Simulation summary

Formula; Method; Remark; Formation energy of substitutional I on the Si site relative to HI(g) − 1/2 H₂(g) and Si(s) [eV]
one I atom filling a single Si vacancy 3.0 Å beneath the Co/Si-terminated (100) facet of CoSi; RPBE on rescaled rev-vdW-DF2 geometries; "the same calculation in rev-vdW-DF2 missed its lab check on pure metals; the clean slab may be magnetic"; 5.50